Within PBEsol, a CaYSe2F(100) slab (P4/nmm) (7.9 Å slab) is found to have a valence band maximum below the vacuum level of 4.89 eV.
a Mg2Cd3Se2Te3(010) slab (Imm2) (4.5 Å slab) was studied in r2SCAN+rVV10, where its valence band maximum below the vacuum level equals 5.85 eV.
Within LDA, a nanosheet of rhombohedral As (2-layer slab) is found to have a valence band maximum below the vacuum level of 4.39 eV.
A sheet of HfZr3S8 (P2/m) (2 layers) was studied in rVV10, where its valence band maximum below the vacuum level equals 6.56 eV.
A nanosheet of CdBr2 (R-3m) (1 ML) was studied in HSE06+D3, where its valence band maximum below the vacuum level equals 8.10 eV.
Within vdW-DF2, an YAgSnTe3(010) slab (P21/m) (8.5 Å slab) is found to have a valence band maximum below the vacuum level of 5.37 eV.
Within HSE06, the (11-20) surface of SiSn (P63mc) (8.4 Å film, hydrogen-capped) is found to have a valence band maximum below the vacuum level of 5.13 eV.
A nanosheet of WSSe (Pnma) (2-layer slab) was studied in r2SCAN, where its valence band maximum below the vacuum level equals 5.28 eV.
Within PBEsol, a (001) slab of celestite (SrSO4) (6.9 Å slab) is found to have a valence band maximum below the vacuum level of 7.23 eV.
a CdHg2Se3(010) slab (Cc) (13.0 Å slab) was studied in HSE06, where its valence band maximum below the vacuum level equals 5.84 eV.
Within r2SCAN+rVV10, a Sr3BeN2O(110) slab (P4/mmm) (13.2 Å slab) is found to have a valence band maximum below the vacuum level of 2.94 eV.
A nanosheet of CrCl3 was studied in HSE06, where its valence band maximum below the vacuum level equals 8.53 eV.
a chalcopyrite CuBSe2(110) slab (3.7 Å slab) was studied in r2SCAN+D3(BJ)-ATM, where its valence band maximum below the vacuum level equals 5.83 eV.
A nanosheet of BaBi2O4 (R-3m) (1 ML) was studied in r2SCAN+D3(BJ), where its valence band maximum below the vacuum level equals 4.74 eV.
Within PBEsol, the (010) surface of NaLiTe (Pnma) (11.4 Å film) is found to have a valence band maximum below the vacuum level of 4.66 eV.
Within BEEF-vdW, the (11-20) surface of SrNiH6 (R-3m) (11.6 Å film) is found to have a valence band maximum below the vacuum level of 5.89 eV.